| Formula | Space group | Method | Gravimetric heat capacity at constant volume (298 K) [kJ/(kg K)] |
|---|---|---|---|
| alpha-pentalithium gallate | - | r2SCAN meta-GGA | 1.06 |
| Ba3HfF10 | Cmcm | r2SCAN meta-GGA | 0.396 |
| SrMgAsF | No. 129 | r2SCAN meta-GGA | 0.447 |
| grandidierite (MgAl3SiO6(BO3)) | - | r2SCAN meta-GGA | 0.787 |
| BaSrMgSbAs | No. 36 | r2SCAN+rVV10 | 0.270 |
| DySI | Pmmn | r2SCAN+rVV10 | 0.221 |
| cesium pertechnetate (CsTcO4) | No. 62 | r2SCAN meta-GGA | 0.390 |
| samarium tantalate (SmTaO4) | No. 13 | r2SCAN meta-GGA | 0.289 |